First-principles data

Task: estimate the hybrid DFT (HSE06) result for a Si dangling bond (backed by two Si and one Ge, a centre of the Pb family) with added Br near the interface of SiO₂ on pseudomorphic Si₀.₇₅Ge₀.₂₅(001) with the in-plane lattice constant of Si (0.9 Å into the Si0.75Ge0.25 from interface 1) (remark: one site in one model; shallow levels aren't counted; a lower structure may be missing).
Answer: stable charge across the gap of Si0.75Ge0.25 0.00 e